According to DFT-HSE06, Os(Ga) in cubic GaP (charge 0, spin 1/2, about C3v symmetry, nucleus: P with 4 Ga at 2.36 Å, 6.0 Å from the atom with the most spin, mean of 3 alike) (remark: the isotropic part lacks core polarization) has a ³¹P HFC Axx (principal value of smallest magnitude) of 50.5 MHz, a middle principal phosphorus-31 HFC value by magnitude of 51.2 MHz and a largest-magnitude eigenvalue of A(³¹P) of 68.9 MHz.